Calculations on Ba2ZnGa2 (space group Immm) with r²SCAN yield a net magnetization of 0.046 T and a Fermi-level spin polarization of 6 %.

Calculations on Br4 Cl3 Nb3 Se1 (space group P3m1, no. 156) with r2SCAN + spin-orbit coupling yield a spin splitting of the valence band of 4 meV and a spin splitting ΔCB of 0.00 meV.

With r²SCAN, we obtain for Eu3 N6 Ta2 (space group I4/mmm, no. 139) a europium 5d occupation number per atom of 1.2, a band center ε_5d − EF of occupied Eu states of -3.02 eV, a europium 4f occupation number per atom of 6.5, a band center ε_4f − EF of occupied Eu states of -0.60 eV, a tantalum 5d occupation number per atom of 2.7 and a band center ε_5d − EF of occupied Ta states of -3.97 eV.

With r2SCAN+rVV10, we obtain for the 121Sb Mössbauer effect in Sb1 Se1 Sn1 (space group R-3m, no. 166) a Sb isomer shift δ (vs. InSb) of -1.96 mm/s, a Sb quadrupole coupling constant of 2.81 mm/s, a main component Vzz of the EFG tensor at Sb of -6.42 ×10²¹ V/m² and a (Vxx − Vyy)/Vzz at the Sb site of 0.00.

With r2SCAN+rVV10, we obtain for Cd3 Cl8 Cu2 (space group C2/m, no. 12) an energy above hull (E_hull) of 12 meV per atom, a cohesive energy Ec of 2.92 eV per atom and a density ρ of 4.22 g/cm³.

Calculations on Ag1 As1 Ca1 (space group Pnma, no. 62) with r2SCAN + spin-orbit coupling yield a spin splitting of the valence band of 0.00 meV, a valence-band spin-splitting constant of 0.00 eV Å, a spin splitting ΔCB of 0.00 meV and a conduction-band spin-splitting constant α of 0.00 eV Å.

Calculations on La2Mg4NiPt (space group Amm2) with r²SCAN yield a density of states at the Fermi level with spin-orbit coupling of 0.54 per eV per atom and an atomization energy per atom with SOC of 3.50 eV per atom.

With r²SCAN, we obtain for Ba3 Ge4 O14 Sc2 (space group C2, no. 5) an electron effective mass at 27° from the c axis of 0.52 m_e and an electron mass transverse to that direction of 0.46 m_e.

With r²SCAN, we obtain for Ag3 Mg2 Sn1 (space group P2/m, no. 10) an atomic volume of 19.1 Å3/atom.

With r²SCAN, we obtain for KNpMoO6 (space group P-31c) a calculated band gap Eg of 0.00 eV.

Calculations on PuGa (space group Immm) with r²SCAN yield an optical absorption per unit volume of a small spherical particle in water between 400 and 700 nm of 15 μm²/μm³ and an optical absorption per unit volume of a small spherical particle in water between 700 and 1350 nm of 4.3 μm²/μm³.

With r²SCAN, we obtain for In2 Mg1 Sr2 (space group C2/m, no. 12) an interband ε2 at 3 eV of 9.2 and an interband ε2 at 5 eV of 3.8.

Calculations on K3 Li1 O6 Pd2 (space group C2/m, no. 12) with r²SCAN yield a main component Vzz of the EFG tensor at Li of 0.14 ×10²¹ V/m², a (Vxx − Vyy)/Vzz at the Li site of 0.12, a magnitude of CQ(Li) of 0.136 MHz and a highest Li NQR frequency of 0.068 MHz.

With r²SCAN, we obtain for Ba1 Ga2 Mg1 Sn2 (space group P-3m1, no. 164) an enthalpy of formation of -0.38 eV per atom.

Calculations on O5 Ta1 W1 (space group C2/c, no. 15) with r2SCAN+U yield an elastic stiffness C11 of 580 GPa, an elastic stiffness C12 of 63.3 GPa, an elastic stiffness C13 of 144 GPa, an elastic stiffness C22 of 499 GPa, an elastic stiffness C23 of 165 GPa and an elastic stiffness C33 of 297 GPa.

Calculations on NiPt3O8 (space group R-3m) with r2SCAN+rVV10 yield an in-plane (ab) electron effective mass of 3.3 m_e and a conduction-band effective mass along c of 2.7 m_e.